First-principles data

| crystal | symmetry | system | theory | Seebeck coefficient S at T = 900 K and doping concentration 1e+18 cm⁻³ [μV K⁻¹] | Seebeck coefficient S at T = 900 K and doping concentration 1e+19 cm⁻³ [μV K⁻¹] | Seebeck coefficient S at T = 900 K and doping concentration 1e+20 cm⁻³ [μV K⁻¹] | Seebeck coefficient S at T = 900 K and doping concentration 1e+21 cm⁻³ [μV K⁻¹] |
|---|---|---|---|---|---|---|---|
| SnNb₂O₆ | R3 | valence-band holes | HSE06 with spin–orbit coupling | 755 | 557 | 357 | 147 |